DFT results

Formula; Space group; Functional; Remark; Calculated bandgap energy [eV]
Ba4AlNbO8; P21/c; HSE; -; 4.50
RbNaMg₂Sb₂; P4mm, tetragonal; HSE; -; 1.52
Tl₂ReF₇; C2/c, monoclinic; HSE; -; 3.38
Ca₂YPd₃; Cmmm, orthorhombic; r²SCAN; -; 0.00
Hf₂NiSi₂; C2/m, monoclinic; HSE; -; 0.00
NbPd₁₄Au; P4/mmm, tetragonal; r²SCAN; -; 0.00
BaTm2S4; Pnma; HSE; 4f levels left out; 2.59
Li2FeIn(P2O7)2; P1; r²SCAN+U; -; 3.09
SmSI; R-3m, rhombohedral; HSE; 4f levels left out; 3.29
C₂₆H₃₆Cd₂N₂Se₆; P-1, triclinic; HSE; -; 3.40
Cs₂Mn(SO₄)₂·6H₂O; P2₁/c, monoclinic; r²SCAN+U; -; 4.32
BaEr₂Te₄; Pnma, orthorhombic; HSE; 4f levels left out; 1.34